Simulation summary

Crystal  Symmetry  Functional  Formation energy [eV atom⁻¹]
F₆Hg₃O₂V  C2/m, no. 12  r²SCAN+U+rVV10  -1.89
BrGdH₂S₂  P2₁/m, no. 11  r²SCAN+rVV10  -1.23
AgBa₂GaZn₆  C2/m, no. 12  r2SCAN  -0.22
C₈H₁₆Ag₂N₈Pt  P1̄, no. 2  r²SCAN+rVV10  -0.03